First-principles data

AuInTe2 in P-4m2; r²SCAN+rVV10; mass per unit volume: 7.18 g cm⁻³; energy above the convex hull of competing phases: 46 meV atom⁻¹; atomisation energy per atom: 3.10 eV atom⁻¹; DOS at EF: 0.01 per eV per atom
CrV2W3O17 in P1; r²SCAN+rVV10; mass per unit volume: 5.52 g cm⁻³; atomisation energy per atom: 6.03 eV atom⁻¹
YBi3O6 in Fmm2; DFT (r2SCAN); mass per unit volume: 8.02 g cm⁻³; atomisation energy per atom: 4.69 eV atom⁻¹
BaAc2GeSe2 in Pmma; r²SCAN+rVV10; mass per unit volume: 6.64 g cm⁻³; energy above the convex hull of competing phases: 18 meV atom⁻¹; atomisation energy per atom: 5.10 eV atom⁻¹; DOS at EF: 0.07 per eV per atom